| compound | functional | remark | result |
|---|---|---|---|
| vapor-phase elimination of atomic H from RhHF2 to give RhF2 | CCSD(T)//ωB97X-D3(BJ) | not checked against measurements | 0 K bond dissociation energy 2.11 eV |
| the reaction CH3CHCH2* → CH3CCH2* + H* on Al-terminated θ-CuAl2(001) | harmonic transition-state theory on RPBE//rev-vdW-DF2 | - | log10 kf(200 °C) in s⁻¹ 0.4; log10 kf(300 °C) in s⁻¹ 2.6; log10 kf(400 °C) in s⁻¹ 4.2; log10 kb (s⁻¹ per site, unit coverages) at 300 °C 3.5; log10 of the reaction probability per incident gas molecule at 300 °C -11.3 |